DFT results

HSE06 on r²SCAN geometries run on amorphous In-Ga mixed oxide with a molar In-to-Ga ratio of 1:5, O vacancy holding one H (charge 0; with one electron trapped on metals) (remark: not checked against measurements; a learned potential made the glass; such forms are almost never the stable ones; some sites may ionize in a larger cell; some sites aren't minima in HSE06) finished: rms width of the whole ESR spectrum from In, Ga and H hyperfine splittings (mean of 13 sites) = 301.5 mT, SD of the complete ESR hyperfine pattern from In, Ga and H (minimum of 13 sites) = 116.4 mT, total In, Ga and H hyperfine broadening of the ESR signal (1σ), highest of 13 sites = 696.3 mT, 1σ spread among 13 sites in the standard deviation of the whole electron spin resonance pattern due to indium, gallium and hydrogen hyperfine splittings = 199.5 mT
rev-vdW-DF2 run on C2H6(ads) → 2 CH3(ads) on IrAl(110) with Al/Ir termination finished: C–C separation in the transition state of the bond undergoing scission = 1.98 angstrom, absolute value of the transition-state imaginary frequency, frozen slab = 678 1/cm, net adsorbate charge at the transition state from Bader analysis = -0.10 e, ZPE(TS) − ZPE(reactant state) = -0.07 eV
r²SCAN+rVV10 run on isolated slab of 8 cation layers cleaved from bulk Fm-3m fluorite CeO2 parallel to (100), nothing adsorbed on either face (remark: not checked against measurements) finished: average bond length in cation layer 1 from the surface (averaged over both surfaces) = 2.247 angstrom, average bond length in cation layer 2 from the surface (averaged over both surfaces) = 2.338 angstrom, average bond length in cation layer 3 from the surface (averaged over both surfaces) = 2.347 angstrom, average bond length in cation layer 4 from the surface (averaged over both surfaces) = 2.349 angstrom
ωB97M-V//ωB97X-D3(BJ) run on the gas-phase dissociative ionization e⁻ + PbOF → PbO⁺ + F + 2 e⁻ (remark: not checked against measurements) finished: thermochemical threshold at 0 K = 11.92 eV
scalar-relativistic CCSD(T) run on single gas-phase pair of neutral S and Re atoms, lowest-energy electronic solution found, vs. two non-interacting atoms (remark: not checked against measurements; lacks spin-orbit coupling, which matters here) finished: V(r = 1 Å) = 125.9 eV, V(r = 1.1 Å) = 78.73 eV, V(r = 1.2 Å) = 49.67 eV, V(r = 1.3 Å) = 29.74 eV, V(r = 1.4 Å) = 16.93 eV, V(r = 1.5 Å) = 8.668 eV
r²SCAN+rVV10 run on (10-10)-oriented LaCl3 surface, reaction La(acac)* + 2 Cl* → La vacancy + LaCl2(acac)(g) at a top La atom (originally bonded to 8 Cl), surface unit cell of 1.96 nm² (remark: not checked against measurements) finished: energy change on desorption of the etch product = 4.57 eV
RPBE//rev-vdW-DF2 run on the reaction PH* → H* + P* on Rh(111) (remark: not checked against measurements) finished: ΔrE for separately adsorbed species = -0.52 eV
hybrid DFT (HSE06) run on MgAl2O4 spinel, copper substitutional on aluminum (Cu_Al) finished: shortest Cu–O bond length, q = +1 = 1.86 angstrom, off-center distance of the Cu dopant, charge state +1 = 0.00 angstrom, shortest Cu–O bond length, q = 0 = 1.97 angstrom, off-center distance of the Cu dopant, charge state 0 = 0.00 angstrom, shortest Cu–O bond length, q = -1 = 2.00 angstrom, off-center distance of the Cu dopant, charge state -1 = 0.00 angstrom
ωB97X-D3(BJ) run on the reactant complex of the gas-phase ligand exchange Ir(acac)(CO)2 + AlI3 → IrI(CO)2 + Al(acac)I2, singlet; acac: acetylacetonate finished: ΔS with respect to the free reactants at 298 K and 1 bar = -177.5 J/(mol K), sum of Hirshfeld charges on the atoms of the first reactant = 0.28 e
DD-RSH-CAM run on GaSb, tantalum interstitial (Ta_i) (remark: a lower state may be missing; this method missed its lab check) finished: upper limit of the stable charge-state range = 2 e
HSE06 on r²SCAN+rVV10 geometries run on a free-standing (010) film of 6 cation layers cut from monoclinic (P21/c) HfO2, bare (remark: not checked against measurements) finished: specific surface energy (mean of both faces) = 1.4 J/m^2, E_rel (reference: bulk monoclinic P21/c) = 392.3 meV per cation, abs. face-to-face vacuum-level offset = 0.00 eV
r²SCAN+rVV10 run on HfCl4 on AlN(10-10) (F on every top Al, H on every top N, one each), associative (non-dissociative) adsorption at 1.08 nm⁻² finished: total Bader charge summed over the adsorbate atoms, net of nuclear charge = 0.04 e, ΔE_vac on adsorption = 0.85 eV
ωB97M-V//r²SCAN+rVV10 run on non-crystalline TiO2 with 4.1 surface OH groups per square nanometer, reaction C4H9S* + H* → BuSH at a full inhibitor layer of butanethiol (bound by BuSH + OH* → C4H9S* + H2O; 2.7 per nm²), 1.46 nm² surface unit cell (remark: r2SCAN+rVV10 missed its lab check on layers' densities and losses; a higher saddle may lie on the way; one patch of a glass that a learned potential made; the reference surface relaxed to a lower form) finished: energy barrier = 1.07 eV
harmonic transition-state theory on RPBE//rev-vdW-DF2 run on elementary step SiBr3CH3* + * → SiBr3* + CH3* on tetragonal MoSi2(112) with Si termination (remark: the reactant is unbound in this method, so this means little) finished: log₁₀ of the forward rate constant kf (s⁻¹) at 200 °C = -4.2, log₁₀ of the forward rate constant kf (s⁻¹) at 300 °C = -1.1, log₁₀ of the forward rate constant kf (s⁻¹) at 400 °C = 1.1
ωB97M-V//ωB97X-D3(BJ) run on gas-phase dissociative ionization e⁻ + SiBr(NMe2)3 → Si(NMe2)3 + Br⁺ + 2 e⁻ (remark: not checked against measurements) finished: thermochemical threshold at 0 K = 16.12 eV
hybrid DFT (HSE06) run on AlAs, carbon substitutional on aluminum (C_Al), charge state -1 (remark: from a small supercell, whose images affect the defect strongly; the force constants are rough) finished: onsite force constant Φii of the carbon atom along any direction = 8.9 eV/Å²
DFT (PBEsol) run on Cr3Si-type Mo3Al, after r2SCAN structural relaxation finished: mean Fermi velocity vF = 5.02 ×10⁵ m/s
LAK run on β-LiAl (Fd-3m) (remark: not checked against measurements) finished: AFS (sum of spin-up and spin-down) = 5.70 Å⁻², mean Fermi velocity vF = 5.18 ×10⁵ m/s, DOS at EF = 0.146 states/(eV atom)
ωB97M-V//ωB97X-D3(BJ) run on gaseous WOCl2, name: dichlorooxotungsten (remark: a ground state's spin is unsure) finished: energy of the optimised cation relative to the vertically ionised molecule = -0.30 eV, energy change on structural relaxation of the anion after vertical electron attachment = -0.05 eV
r²SCAN with HSE06 band edges run on BN (F-43m), Y on B's site finished: upper limit of the stable charge-state range = 1 e, lowest stable charge state q = 0.00 e
TASK on r²SCAN geometries run on hexagonal ZnO (P63mc) with B substituting for 6.25% of the Zn atoms (2.6×10²¹ cm⁻³), non-SOC calculation, ordered array of neutral impurities, host at its undoped r2SCAN lattice constants (remark: not checked against measurements) finished: dopant-induced VB edge shift (host-core reference) = -0.077 eV, unfolded spectral weight of the valence band maximum = 71 %, B character of the VBM = 0.0 %, energy shift of the bottom of the conduction band on doping, with the cores of the host atoms lined up = -0.390 eV, unfolded weight at the conduction band edge Ec = 87 %, B share of the CB edge = 3.1 %
transition-state theory on rev-vdW-DF2//r²SCAN+rVV10 (no better than guessing on published processes) run on wurtzite CoO(0001) with 5.7 bridging OH per nm² (a model of cobalt's native oxide) versus methylated amorphous SiO2 (a model of SiOCH), with 2.8 Si-CH3 and 1.4 OH per nm², initial uptake of bis(ethylcyclopentadienyl)ruthenium with no inhibitor, p_precursor = 10 Pa (remark: this method missed its lab check on sticking probabilities; first steps on ideal surfaces, not a film's selectivity; one patch of a glass that a learned potential made; the limits are for a further step that takes 1 s or no time; the slab may have a lower form; this approach missed its lab check on selectivity; this method nearly closes the oxide's gap; uptake on SiOCH may be too high; uptake on oxidised Co may be too high) finished: lower limit of the base-10 logarithm of the rate of uptake on oxidised Co relative to that on SiOCH at 150 °C = 13.1, log10(rox-Co/r_SiOCH) upper bound (150 °C) = 16.1
RPBE + transition-state theory with r²SCAN vibrations run on single titanium atom adsorbed on the Si-terminated (021) facet of TiSi2 in the C49 structure, ideal, unreconstructed surface (remark: the same calculation in r2SCAN missed its lab check on pure metals' adatoms; uses lower magnetic states in which it wasn't relaxed; another, rearranged cut of this plane is lower; this ideal face wouldn't be stable in equilibrium) finished: log10 D_defect (cm²/s) at 300 °C, ∥ [100] = -13.3, log₁₀ δD (surface mass transport, cm³/s, 100 °C, along [100], stoichiometric) = -44.8, log₁₀ δD (surface mass transport, cm³/s, 300 °C, along [100], stoichiometric) = -32.4, log₁₀ δD (surface mass transport, cm³/s, 400 °C, along [100], stoichiometric) = -29.0
one-shot HSE06 on r²SCAN+rVV10 orbitals and geometries run on unsupported (110) nanosheet of 9 cation layers taken from cubic rock-salt ZnO (Fm-3m), nothing adsorbed on either face (remark: not checked against measurements; the k-mesh can miss a band edge) finished: electron affinity from the bulk CBM, averaged over both surfaces = 3.82 eV